Calculated properties

Pt₆TaV [No. 65]
functional: PBEsol
incompressibility: 285 GPa

Ag2LiAsTeSe3 [P1]
functional: PBEsol
remark: doubtful: the gap is so narrow that the bands may be inverted
average electron effective mass: 0.11 m₀

AsHNa₂ [No. 107]
functional: PBEsol
average electron effective mass: 0.15 m₀

Zn3HgTe4 [R3m]
functional: MACE-MPA-0 (machine-learned potential)
E_f: -0.40 eV atom⁻¹